First-principles data

C<sub>4</sub>H<sub>5</sub>F<sub>3</sub>O<sub>3</sub> (space group P-1), at 6 GPa / HSE06+D3 / calculated minimum vertical band gap 6.768 eV / direction-averaged hole mass m<sub>h</sub> (harmonic mean) 1.990 m_e
beta-aluminium titanate (space group Cmcm), -2.4% biaxial strain in the (001) plane / DFT (r2SCAN) / calculated minimum vertical band gap 3.806 eV
Al<sub>4</sub>SeS<sub>3</sub> (space group P1), on the lattice of Ga4SeS3 / HSE06+D3(BJ) / calculated minimum vertical band gap 1.908 eV
Hf3TiO8 (space group Cmmm) / hybrid DFT (HSE06) / calculated minimum vertical band gap 3.276 eV